Calculated properties

CoRu [P63/mmc] by r2SCAN -> cell volume per atom 12 Å³ per atom